crystal	symmetry	theory	result
NiRhTeO6	P42nm	PBEsol+U	high-frequency dielectric constant ε∞ 9.81; frequency of the lowest-lying optic mode at the zone centre 101 cm⁻¹; ω_max(Γ) with LO–TO splitting 729 cm⁻¹; average polar-mode frequency ⟨ω⟩ 280 cm⁻¹
Ba3Fe2WO9	P63mc	HSE06, on the structure from r2SCAN+U	high-frequency dielectric constant ε∞ 4.70
Si7C	P-43m	HSE06 hybrid DFT	high-frequency dielectric constant ε∞ 11.74; frequency of the lowest-lying optic mode at the zone centre 175 cm⁻¹; ω_max(Γ) with LO–TO splitting 635 cm⁻¹
lutetium hafnate (Lu2Hf2O7)	C2/m	r2SCAN0	high-frequency dielectric constant ε∞ 3.20; frequency of the lowest-lying optic mode at the zone centre 63 cm⁻¹; ω_max(Γ) with LO–TO splitting 967 cm⁻¹
MgHgS2	I-42d	HSEsol	high-frequency dielectric constant ε∞ 5.29; frequency of the lowest-lying optic mode at the zone centre 39 cm⁻¹; ω_max(Γ) with LO–TO splitting 396 cm⁻¹
MgMn2SnO6	R3	HSE06, on the structure from r2SCAN	high-frequency dielectric constant ε∞ 7.13
CaLaFeMoO6	Pc	HSE06, on the structure from r2SCAN+U	high-frequency dielectric constant ε∞ 6.64
Ba2CuTeO6	I4/mmm	HSE06, on the structure from r2SCAN+U	high-frequency dielectric constant ε∞ 4.21